Computed values

Task: estimate the PET-OMAD-S (machine-learned potential) result for AgCu2Mg3 (P4/mmm, tetragonal).
Answer: formation energy from the elements -0.12 eV/atom

Task: estimate the r2SCAN result for ordered In0.75Ga0.25P0.75Sb0.25 (R3m, rhombohedral).
Answer: formation energy from the elements -0.34 eV/atom

Task: estimate the r2SCAN+rVV10 result for BiSbSe2Te (P21/m, monoclinic).
Answer: formation energy from the elements -0.27 eV/atom

Task: estimate the HSE06 result for β-niobium subcarbide (P-31m, trigonal).
Answer: formation energy from the elements -0.65 eV/atom
Experiment gives Nb2C (phase not stated) a formation enthalpy of -45.4 kcal/mol (298 K).

Task: estimate the HSE06 result for ordered In2.5Ga0.5NBi2 (C2, monoclinic).
Answer: formation energy from the elements 0.17 eV/atom

Task: estimate the r2SCAN+D3(BJ)-ATM result for GaVO4 (gallium orthovanadate) (Fd-3m, cubic).
Answer: formation energy from the elements -2.21 eV/atom

Q: What does r2SCAN give for layered antiperovskite Br3Li7O2 (I4/mmm, tetragonal)?
A: The formation energy from the elements is -1.93 eV/atom.

Task: estimate the LDA result for SrBaTi2N4 (P4mm) (remark: doubtful: it includes the strain energy of another functional's geometry).
Answer: formation energy from the elements -1.67 eV/atom